First-principles data

PET-MAD-S 1.6 (machine-learned potential) predicts that rhombohedral ordered Sn2.5Si1.5C (R3m) has an E_f of 0.6 eV/atom.

HSE06 predicts that BaCd2 (P6/mmm) (remark: doubtful: it relaxed to a cell whose proportions differ from the given one's by over 8%) has a C13 of 18.72 GPa, a C33 of 19.18 GPa, a C44 of 6.73 GPa, a ν_VRH of 0.343, a polycrystalline longitudinal sound velocity of 2.404 km s⁻¹ and a polycrystalline transverse sound velocity of 1.175 km s⁻¹.

r2SCAN gives hexagonal BCaIr (P-6m2) (remark: doubtful) a Drude plasma frequency for light polarized along c of 2.687 eV.

LDA gives Ir4Cu3 (R3) (at 10 GPa) a mean density of states in a window of roughly ±0.2 eV centred on EF of 0.932 states/eV per atom.